{"formula": "MnCoB", "sg": "Pnma", "xc": "LDA", "remark": "not the ground state", "magnetic moment per atom [μ_B/atom]": 0.45}
{"formula": "Ba2InVO6", "sg": "P4/mmm", "xc": "r2SCAN", "ΔH_f [eV/atom]": -2.61}
{"formula": "HfTi3O8", "sg": "Cmmm", "xc": "PBEsol", "unit-cell edge length a [Å]": 6.553, "b lattice parameter [Å]": 6.598, "c [Å]": 6.031, "theoretical density [g/cm^3]": 5.732, "mean nearest-neighbour distance [Å]": 1.959}
{"formula": "ordered W0.5Mo0.5O3", "case": "2D slab", "xc": "PBEsol", "remark": "doubtful", "E_vac − E_CBM [eV]": 6.99}
{"formula": "MgO", "sg": "P4/nmm", "measured": "MgO (Fm-3m): band gap 7.8 eV (direct)", "xc": "r2SCAN+rVV10", "calculated band-gap energy [eV]": 2.25}
{"formula": "CuPt-ordered Ga0.5Al0.5As", "sg": "R3m", "xc": "PBE", "remark": "without LO-TO splitting", "highest phonon wavenumber at q = 0 (without LO–TO splitting) [cm^-1]": 349}
{"formula": "Ge4S2SeTe", "sg": "Pm", "xc": "revTPSS", "remark": "doubtful: it includes the strain energy of another functional's geometry", "ΔH_f [eV/atom]": -0.21}
{"formula": "K2NaCl3", "sg": "P-3m1", "case": "(0001)-plane biaxial strain: +2.4%", "xc": "SevenNet-l3i5 (machine-learned potential)", "volume [Å³ per atom]": 29.9}